DFT results

## TiPd4Ni3Ge4 (P-42m), (001) face, 19.2 Å film
PBEsol results
workfunction: 4.67 eV

## PdSnSe2, (11-20) film, about 8 Å thick (on the ordered crystal's own axes), with Pb for the outermost Sn
mBEEF results
workfunction: 4.36 eV

## TiIrCuAl (F-43m), (110) surface, 6.4 Å film
HSE06 results
workfunction: 4.31 eV

## Ca2Pd3Sb2 (C2/m), (100) face, 9.9 Å film
r2SCAN results
workfunction: 3.66 eV

## Au2AgZn (R-3m), (11-20) face, 13.1 Å film
SG4 results
workfunction: 4.41 eV

## GdLa2O3 (P-3m1), (10-10) face, 6.1 Å film
PBEsol results
workfunction: 2.99 eV

## MgIn2As2, film, in (10-10) orientation,, about 10 Å thick (on the ordered crystal's own axes), with Tl for the outermost In
PBEsol results
workfunction: 4.41 eV

## Fe4Ni5, film, in (100) orientation,, about 11 Å thick ({110} on the underlying cubic axes), with Mn for the outermost Fe
HISS results
remark: doubtful: the cells may be in different spin or electronic states, so their differences needn't come from the stated change
workfunction: 3.87 eV

## AgCuIn2Bi2 (F222), (110) face, 7.2 Å film
HSE06 results
workfunction: 4.19 eV

## ScTe3, neutral V_Te defect (6-fold site) in a sheet, 32-atom cell
r2SCAN+SOC results
remark: doubtful
workfunction: 4.85 eV

## Sc3RhCo2Ge3 (Amm2), (010) face, 11.0 Å film
r2SCAN+rVV10 results
workfunction: 3.78 eV

## LaIrAs2, (11-20) film, about 10 Å thick (on the ordered crystal's own axes), with Ce for the outermost La
PBEsol+SOC results
workfunction: 3.90 eV

## Ta4Nb (I4/m), (001) face, 11.5 Å film
rMS-RPBEl results
workfunction: 3.53 eV

## TiPtCuAl (F-43m), (110) face, 6.5 Å film
PBEsol results
workfunction: 4.47 eV

## MgZr2N (R3m), (11-20) surface, 6.5 Å film
HSE06 results
workfunction: 3.00 eV

## Ag2In (Cmcm), (001) face, 4.8 Å film
r2SCAN results
workfunction: 4.33 eV

## Co2Ni8Zn (C2/m), (001) surface, 10.6 Å film
r2SCAN results
workfunction: 4.50 eV

## Zr4NiP (P4/mcc), (101) face, 8.1 Å film
GAM results
workfunction: 3.31 eV

## Fe2O3 (ferric oxide), film, in (100) orientation,, about 10 Å thick, with Co for the outermost Fe
r2SCAN results
remark: doubtful: the cell isn't fully relaxed
workfunction: 5.39 eV

## SrSc4Ni5 (P4/mmm), (110) face, 6.8 Å film
HSE12 results
workfunction: 3.11 eV

## Pd3Ni (I4/mmm), (100) surface, 7.6 Å film
LDA results
workfunction: 5.43 eV

## Ni2AgCuIn2 (P3m1), (11-20) face, 6.5 Å film
TM results
workfunction: 4.52 eV

## Hf3TiAs4 (P3m1), (11-20) face, 5.6 Å film
HSE06 results
workfunction: 4.05 eV

## Ag8In3 (C2/m), (110) face, 7.4 Å film
HISS results
workfunction: 4.34 eV

## HfCuSi2, film, in (100) orientation,, about 7 Å thick, with Ag for the outermost Cu
HSE06 results
workfunction: 4.48 eV

## InNiSb (F-43m), (110) face, 6.6 Å film
PBEsol results
workfunction: 4.56 eV

## Ta2WMoP4 (P-6m2), (11-20) face, 8.1 Å film
HISS results
workfunction: 4.40 eV

## NiCuSb2 (P-3m1), (11-20) face, 14.2 Å film
LDA results
workfunction: 4.79 eV

## TaPt (P4/nmm), (110) face, 14.2 Å film
PBEsol results
workfunction: 4.85 eV

## Au2Ag3 (C2/m), (001) face, 13.6 Å film
r2SCAN+SOC results
workfunction: 4.23 eV

## Hf2Ni2Ga (P4/mbm), (100) face, 10.3 Å film
PBEsol results
workfunction: 3.77 eV

## B19 WIr (Pmma), (001) surface, 4.8 Å film
LDA results
workfunction: 5.45 eV